| crystal | system | functional | remark | result |
|---|---|---|---|---|
| [Ru(HO<sub>2</sub>)<sub>2</sub>(H<sub>2</sub>O)<sub>4</sub>]²⁺ dissolved in water | octahedral, singlet, ligand bound by 2 O, protonated at O ×2; ligand, in any protonation state: peroxide | ωB97M-V/SMD//B3LYP-D4 with no outer waters | - | Ru–O(ligand) Wiberg bond index 0.95; minimum Ru–water Wiberg bond order 0.31; Ru–H₂O Wiberg bond order (highest value) 0.33 |
| aqueous [Ru(HO2)(OH)(H2O)4]²⁺ | octahedral, triplet, ligand bound by 1 O, protonated at O; ligand, in any protonation state: peroxide | ωB97M-V/SMD//B3LYP-D4 with no outer waters | - | Ru–O(ligand) Wiberg bond index 0.89; Wiberg bond index (WBI) between Ru and the hydroxo ligand 0.93; minimum Ru–water Wiberg bond order 0.28; Ru–H₂O Wiberg bond order (highest value) 0.38 |
| aqueous [RuO(O2)(OH)3]⁻ | trigonal bipyramidal, triplet, ligand bound by 1 O; ligand, in any protonation state: peroxide | ωB97M-V/SMD//B3LYP-D4 with no outer waters | a ligand is largely a radical, so the oxidation state is only formal | Ru–O(ligand) Wiberg bond index 0.35; WBI(Ru–O<sub>oxo</sub>) 1.58; lowest Ru–OH Wiberg bond index 0.53; greatest Wiberg bond index from Ru to a hydroxido ligand 0.73 |